Q: What does r²SCAN give for SrCd2As2 [P-3m1]?
A: The electronic permittivity is 11.36, the lowest optical vibration is 62 cm⁻¹, the highest vibration at Γ, with the longitudinal shift is 199 cm⁻¹ and the frequency of Sr in step with its own copies is 109 cm⁻¹.